Calculated properties

## CuNi5P4 (I-4m2)
r²SCAN results
density ρ: 5.93 g/cm³
E_hull (compound itself excluded from the hull): 60 meV per atom
atomisation energy per atom: 4.46 eV per atom
density of states at the Fermi level: 0.61 per eV per atom